Simulation summary

At the r²SCAN level, TaMoMn4 [F-43m] shows a shear modulus G of 90 GPa and an E-modulus of 215 GPa.
According to GGA-PBEsol, 4H-barium rhodate has a shear modulus G of 54 GPa and an E-modulus of 141 GPa.
According to r²SCAN, Ti9Mo3Al4 [P4/mmm] has a shear modulus G of 61.4 GPa and an E-modulus of 161 GPa.
According to r²SCAN, ScSiTe3 [R-3] has a shear modulus G of 13 GPa and an E-modulus of 31 GPa.
At the r²SCAN+U level, La2Mo2O7 [I4_1/a] shows a shear modulus G of 81 GPa and an E-modulus of 211 GPa.
At the r²SCAN level, Ba2LaNb5O15 [P4/mbm] shows a shear modulus G of 93 GPa and an E-modulus of 236 GPa.
According to r²SCAN, V9Os3Ir2B22 [P-6m2] has a shear modulus G of 216 GPa and an E-modulus of 523 GPa.
At the r²SCAN level, Ba2Sr3Si7 [P-62m] shows a shear modulus G of 33 GPa and an E-modulus of 81 GPa.
At the r²SCAN level, KNa2Sc2TiSe6 [P31m] shows a shear modulus G of 31 GPa and an E-modulus of 76 GPa.
According to r²SCAN, CoRu3 [P-3m1] has a shear modulus G of 159 GPa and an E-modulus of 404 GPa.
At the r²SCAN level, NiIr2Cu [P4mm] shows a shear modulus G of 127 GPa and an E-modulus of 326 GPa.
According to r²SCAN+U, Mg7VO8 [P4/mmm] has a shear modulus G of 131 GPa and an E-modulus of 313 GPa.
According to r²SCAN, Rh2Pd2CdZn3 [P4/mmm] has a shear modulus G of 55 GPa and an E-modulus of 149 GPa.
At the r²SCAN level, KBaBi2MnFe3O10 [Pmm2] shows a shear modulus G of 57 GPa and an E-modulus of 147 GPa.
According to r²SCAN+rVV10, Cs3RbPb2SnSi [Cc] has a shear modulus G of 5 GPa and an E-modulus of 14 GPa.
According to r²SCAN+U, rhombohedral FeF3 [R-3c] has a shear modulus G of 37 GPa and an E-modulus of 73 GPa.